Computed values

O adatom on bare InP(110)
functional: rev-vdW-DF2
remark: the same calculation in r2SCAN+rVV10 missed its lab check on barriers
hopping diffusion barrier along the second easiest direction: 1.907 eV